DFT results

[r2SCAN+rVV10] Rb2Er2PaTe6 (space group #12): electron effective mass along the a axis = 1.8 m₀, electron m* (∥ b) = 2.2 m₀, conduction-band effective mass normal to the (001) plane = 7.5 m₀
[r2SCAN+rVV10] La6Bi3SbSe2 (space group #12): product of resistivity and electron mean free path along the least favourable axis = 31.4 ×10⁻¹⁶ Ω m²
[r2SCAN] YTiIr2Al (space group #119): reflectivity (450 nm) = 51 %, reflectivity (550 nm) = 49 %, reflectivity (633 nm) = 47 %, reflectivity (650 nm) = 47 %
[r2SCAN] Rb4NaZn3F12 (space group Im-3m): imaginary part of the interband dielectric function at 0.5 eV = 1.0, imaginary part of the interband dielectric function at 0.75 eV = 0.18, imaginary part of the interband dielectric function at 1 eV = 0.15, imaginary part of the interband dielectric function at 1.25 eV = 0.63, imaginary part of the interband dielectric function at 1.5 eV = 0.42, imaginary part of the interband dielectric function at 2 eV = 0.16
[r2SCAN] YSc5S6 (space group C2/m): yttrium 4d density of states at the Fermi energy per eV per yttrium atom = 0.62, scandium 3d density of states at the Fermi energy per eV per scandium atom = 0.89, sulfur 3p density of states at the Fermi energy per eV per sulfur atom = 0.067
[r2SCAN] Sc6BiAs2Se3 (space group #12): average Bader volume of Sc = 11.6 Å³, average Bader volume of Bi = 36.2 Å³, average Bader volume of As = 30.7 Å³, average Bader volume of Se = 30.6 Å³
[r2SCAN] NaCa3RuO6 (space group #167): elastic constant C11 = 185 GPa, elastic constant C12 = 84.6 GPa, elastic constant C13 = 64.0 GPa, elastic constant C33 = 222 GPa, elastic constant C44 = 72.4 GPa, elastic constant C14 = 5.1 GPa
[HSE06] Sr2Au2SbAs (space group #187): theoretical E_gap with SO coupling = 0.00 eV
[r2SCAN] CaAg2RhF8 (space group P2/m): G = 17.7 GPa, E = 46.0 GPa, transverse contraction ratio = 0.30, mass per unit volume = 5.06 g/cm3, hydrostatic bulk modulus = 26.7 GPa, elastic anisotropy index Aᵁ = 3.0
[r2SCAN+U] Sr6FeRu2O12 (space group #12): enthalpy of formation = -2.51 eV/atom
[r2SCAN] ZnHfF6 (space group #225): electron band mass = 0.60 m₀
[HSE06] Ba2Cu(BO3)2 (space group #12): theoretical minimum direct energy gap = 3.95 eV
[r2SCAN] Y2Cu6Ga (space group #164): imaginary part of the interband dielectric function at 0.5 eV = 89, imaginary part of the interband dielectric function at 0.75 eV = 66, imaginary part of the interband dielectric function at 1 eV = 46, imaginary part of the interband dielectric function at 1.25 eV = 42, imaginary part of the interband dielectric function at 1.5 eV = 30, imaginary part of the interband dielectric function at 2 eV = 13
[r2SCAN] TaCoRh2 (space group #123): unscreened intraband plasma energy = 4.64 eV, minimum unscreened ħω_p over polarizations = 4.47 eV, lowest bulk plasmon energy = 10.75 eV, absorptance averaged over the solar spectrum in the opaque limit = 42 %, visible light transmission (VLT) through a 10 nm film = 10 %, spectral width of the indefinite-permittivity range = 0.00 eV
[r2SCAN] Sc3AsTe2 (space group #15): elastic constant C11 = 121 GPa, elastic constant C12 = 38.4 GPa, elastic constant C13 = 50.0 GPa, elastic constant C22 = 131 GPa, elastic constant C23 = 51.9 GPa, elastic constant C33 = 114 GPa
[r2SCAN] CaCoGa2 (space group #63): enthalpy of formation = -0.33 eV/atom